Computed values

Crystal; Symmetry; System; Theory; Result
zinc-blende CdS; F-43m; temperature: 300, bands: hse06, carriers: holes, doping: 19; AMSET without the carriers' screening of phonons (r2SCAN's bands fitted to HSE06's, with spin-orbit coupling); "Seebeck coefficient calculated with AMSET at 300 K and a hole concentration of 10¹⁹ cm⁻³ 359 uV/K; AMSET-calculated p-type power factor maximized over carrier concentration at 300 K 8.9 μW/(cm K²); peak thermoelectric power factor (PF) for holes along the most favorable axis calculated with AMSET at 300 K 8.9 μW/(cm K²); best-to-worst-axis S²σ ratio at 300 K from AMSET, at the hole concentration that maximises the best-axis S²σ 1.0; maximum p-type thermoelectric figure of merit at 300 K (assumed κL) 0.19"
Sb2TeSe2; R-3m, #166; -; AMSET without the carriers' screening of phonons (r2SCAN's bands fitted to HSE06's, with spin-orbit coupling); "Seebeck coefficient calculated with AMSET at 300 K and a hole concentration of 10¹⁹ cm⁻³ 220 uV/K; 1/τ_POP (holes, pure crystal, 300 K) 38.7 per ps; ratio of POP to total scattering rate for holes in the pristine crystal at T = 300 K 92 %; AMSET-predicted p-type electrical conductivity at a carrier density of 10¹⁹ cm⁻³ and T = 300 K 163 S/cm"